Calculated properties

crystal	space group	case	method	result
scandium copper yttrium oxide ScCu2YO4	P-3m1	-	r2SCAN+D3(BJ)-ATM	mean electron effective mass 0.92 m_e
TiSn4S4Se6	P3m1	-	HSE06+D3(BJ)	volume 23 Å³/atom
half-Heusler AlLiGe	-	-	LDA	bulk modulus 64 GPa
germylrubidium (RbGeH3)	P21/m	-	HISS	transverse speed of sound in a polycrystal 1.521 km/s; elastic Debye temperature 188.5 K
rutile tin dioxide	-	biaxially strained by +0.75% in the (100) plane	PBEsol+D3(BJ)-ATM+SOC	energy relative to the unstrained cell 1.083 meV/atom; mean in-plane stress, positive in tension 1.923 GPa
lanthanum scandium oxide LaSc3O6	R3	-	SevenNet-0 (machine-learned potential)	volume 13 Å³/atom
Sn4AsIBr4	Cm	-	evGW0@PBEsol	calculated band gap 1.0 eV
SrCs2I3Cl	Immm	fixed Cs2CaI3Cl cell	LDA	calculated band gap 3.8 eV